ZnCdMgTe₃ [P3m1], neutral Va(Te) (next to 4 Mg), 48-atom cell by HSE06@PBE → calculated widest gap near the Fermi level 1.397 eV, calculated gap between filled and empty levels 1.397 eV
rock-salt sodium fluoride [Fm3̄m] by HSE06@PBE → calculated band gap 8.49 eV [experimental value: band gap = 11.6 eV (NaCl structure)]
RuSeTe [Pmn2₁], (100) facet, 5.9 Å film by RPBE (remark: doubtful: it includes the strain energy of another functional's geometry) → surface energy 1.01 J/m2
chromium diantimonide [Pnnm], (010) facet, 16.9 Å film by PBEsol → mean distance to the nearest neighbour 2.672 Å, distance between the film's outermost nuclei 15.96 Å, shortest distance between two atoms 2.644 Å
ZrPtSiGe [Pmm2] by r²SCAN → calculated band gap 0.00 eV
trichromium silicide [Pm3̄n] by LDA (remark: doubtful: it includes the strain energy of another functional's geometry) → formation energy -0.35 eV/atom [experimental value: formation enthalpy = -30 kcal/mol (298 K)]
6R-tantalum disulphide by PBE+D3(BJ) → density of states within about 0.2 eV of the Fermi level 0.542 states/eV per atom
Rb₅H₄Cl [I4/mmm], (001) facet, 9.3 Å film by PBE+D3(BJ) → ionization potential 3.51 eV